* dissociation of ZrCl(OH)$_{2}$⁺ into ZrCl(OH)⁺ and OH in the gas phase: ωB97M-V//ωB97X-D3(BJ) (remark: not checked against measurements) energy of dissociation at 0 K 5.48 eV
* gas-phase dissociation AlHMeCl⁻ → AlMeCl + H⁻: ωB97M-V//ωB97X-D3(BJ) (remark: not checked against measurements) energy of dissociation at 0 K 3.19 eV
* WCl(OH)⁺ + Cl dissociation pathway of isolated WCl$_{2}$(OH)⁺: ωB97M-V//ωB97X-D3(BJ) (remark: not checked against measurements; a ground state's spin is unsure) energy of dissociation at 0 K 4.14 eV
* WHCl$_{3}$⁺ + Cl dissociation pathway of isolated WHCl$_{4}$⁺: ωB97M-V//ωB97X-D3(BJ) (remark: not checked against measurements) energy of dissociation at 0 K 2.81 eV